- GePt6Sb (I4mm, no. 107): DFT-LDA (remark: doubtful: it includes the strain energy of another functional's geometry) formation energy -0.1 eV per atom
- InGe2SbTe5 (P3m1): r²SCAN+rVV10 formation energy -0.2 eV per atom
- SeSn2Te3 (P3m1, no. 156): DFT-LDA (remark: doubtful: it includes the strain energy of another functional's geometry) formation energy -0.1 eV per atom
- GeO4Si (P-6m2, no. 187): r²SCAN (remark: doubtful: it includes the strain energy of another functional's geometry) formation energy -2.3 eV per atom
- Pd2Pt2SSeTe2 (P3m1, no. 156): PET-OMat-S (machine-learned potential) formation energy -0.2 eV per atom
- BaZrSe3 (P63/mmc): PET-MAD-S 1.6 (machine-learned potential) formation energy -1.9 eV per atom
- AlGa3O6 (R32, no. 155), R32 order with 38% unlike pairs: MACE-MPA-0 (machine-learned potential) formation energy -2.3 eV per atom
- Al4S2SeTe (P3m1, no. 156): PET-OMAD-S+D3(BJ) (machine-learned potential) formation energy -0.6 eV per atom